crystal & symmetry & method & bulk modulus K [GPa] \\
\hline
Fe2PtAl3 & #123 & MACE-MPA-0 (machine-learned potential) & 172 \\
La2SnSe5 & Pbam & MACE-MPA-0 (machine-learned potential) & 59 \\